Calculated properties

crystal; space group; case; functional; result
In2HgTe2; P2_1/m, monoclinic; -; AM05; N(E) within ~0.2 eV of EF 0.374 states/eV per atom
SrLaCu2P2; P-3m1, trigonal; constrained to the SrLaPt2P2 lattice; PBEsol; "N(E) within ~0.2 eV of EF 0.360 states/eV per atom; directionally averaged bare plasma frequency 2.442 eV; ħω_p,ab 2.924 eV; ωp ∥ c 0.894 eV; direction-averaged ρλ 29.49 10⁻¹⁶ Ω m²; (ρλ)_ab 20.85 10⁻¹⁶ Ω m²"